Calculated properties

Compound & Case & Method & Remark & C_Q(¹⁷O) [MHz] & Quadrupolar asymmetry parameter ηQ \\
\hline
low-density a-InGaZnO4 model with ρ = 4.75 g·cm⁻³ & O atom (neighbours Ga at 1.82 Å (which has 4 O), Zn at 1.98 Å (4 O), In at 2.04 Å (5 O); 2.95 Å from the defect) at interstitial H (charge -1; as H on metal; nearest metals In at 1.8 Å, Ga at 2.8 Å, In at 3.1 Å, In at 3.1 Å and Zn at 3.2 Å) & LAK on r2SCAN geometries & such values missed their lab check; a learned potential made the glass; usually not the lowest form at this charge & 3.59 & 0.86 \\